Calculations on Cd2PCl (space group R3m) with PBE+D3 yield a theoretical energy separation between the highest filled and lowest empty states of 0.000 eV. Calculations on the (001) face of niobium sulfide NbS2 (space group I41/amd) (thickness t = 11.9 Å) with PBEsol (remark: doubtful) yield an electronic density of states near the Fermi level (within about 0.2 eV) of 0.389 states/eV per atom. Calculations on a neutral As-on-Te antisite (site 3 of 3) in As2Te3 (space group C2/m) (Te-rich limit, 30-atom supercell) with r2SCAN+D3(BJ)-ATM (remark: doubtful) yield a defect formation enthalpy ΔHf of 0.7 eV. Calculations on Zn2SnSiN4 (space group Pc) with PBEsol yield a hole effective mass (harmonic mean over directions) of 0.527 m0. With PBE+D3(BJ), we obtain for Sb4SeS5 (space group P1) a cell length a of 3.903 Å, a unit-cell parameter b of 6.759 Å and a length of lattice vector c of 9.396 Å. Calculations on the (010) face of Ga2Al2P3As (space group Cm) (thickness t = 5.9 Å) with HSE06@PBE yield a valence band maximum below the vacuum level of 5.9 eV. With r2SCAN, we obtain for Ag substituting for Ni (next to 4 Fe, 4 Mn and 4 Ni) in Mn2Fe3Ni7 (space group Fmmm) (14.3% Ag) an electronic density of states near the Fermi level (within about 0.4 eV) of 0.644 states/eV per atom, a spin polarization around the Fermi energy of -56.55 %, a total spin moment per cell of 21.15 μ_B and a largest on-site spin moment of 3.680 μ_B. With PBEsol, we obtain for Pb substituting for Al in C15 CaAl2 (space group Fd-3m) (1 in 32) an electronic density of states near the Fermi level (within about 0.4 eV) of 0.487 states/eV per atom. With PET-MAD-S 1.6 (machine-learned potential), we obtain for In4SbAs3 (space group I-42m) a heat of formation of 0.0 eV/atom. Calculations on NiPS3 (space group C2/m) with PBE+D3(BJ) (remark: not the ground state) yield a mean interlayer spacing ⟨d⟩ of 6.157 Å. Calculations on a neutral Se-on-S antisite (site 1 of 3) in In4S5Se (space group C2) (40-atom supercell) with r2SCAN yield an average nearest-neighbor outward relaxation at the defect site of 0.068 Å and a greatest distance moved by any host atom of 0.109 Å. Calculations on Li3NbS4 (space group P-43m) with HSE06@PBE yield a theoretical band gap Eg of 4.1 eV. Calculations on a two-dimensional structure of hafnium zirconium sulfide HfZrS4 (space group P2/m) (3 ML) with PBE+D3(BJ) yield an energy of cleavage of 0.4 J/m^2. Calculations on the (100) surface of W3Ge2Si4 (space group C2/m) (12.0 Å film) with PBE yield an average nearest-neighbor distance of 2.603 Å, a film thickness (nucleus to nucleus) of 11.12 Å and a minimum atomic pair distance r_min of 2.518 Å. Calculations on Cd4SSe2Te (space group P3m1) with PBE+D3(BJ) yield a theoretical energy separation between the highest filled and lowest empty states of 0.050 eV. Calculations on the (110) surface of MgLaHg2 (space group Fm-3m) (7.9 Å film) with PBE yield an electronic density of states near the Fermi level (within about 0.2 eV) of 0.884 states/eV per atom. Calculations on a neutral missing O atom (2-fold site) in Sr3As2O8 (space group R-3m) (52-atom cell, chemical potentials of the pure elements) with MACE-MPA-0+D3(BJ) (machine-learned potential) yield a defect formation enthalpy ΔHf of 3.0 eV. With PBEsol, we obtain for a Sb atom occupying a Mo lattice site in tungsten molybdenum nitride WMoN2 (space group Pmc21) (1 out of 8) a substitutional energy of 5.2 eV. Calculations on the (100) face of gallium sulfide Ga2S3 (space group Imm2) (thickness t = 5.4 Å) with PBEsol+D3 yield an electron affinity (EA) of 4.0 eV. Calculations on an In atom occupying a Pt lattice site (next to 3 Se and 3 Te) in a sheet of Pt2SSe2Te (1 out of 8) with PET-OMAD-S (machine-learned potential) (remark: doubtful: it includes the strain energy of another functional's geometry) yield a substitutional energy of 0.4 eV. Calculations on the (10-10) face of intermetallic LuY (space group R-3m) (thickness t = 4.0 Å) with PBE yield a WF of 3.0 eV. With LDA (VWN), we obtain for intermetallic Mn2FeCoNi12 (space group I4/mmm) a net magnetization of 1.1 μB per atom. With HSE06, we obtain for the (10-10) face of wurtzite AlP (thickness t = 16.7 Å) a valence band maximum below the vacuum level of 6.2 eV. With r2SCAN, we obtain for a Sn atom occupying a Hf lattice site in hafnium zirconium titanium nitride HfZrTiN3 (space group P3m1) (1 out of 4) (remark: doubtful: it includes the strain energy of another functional's geometry) a substitutional energy of 6.6 eV.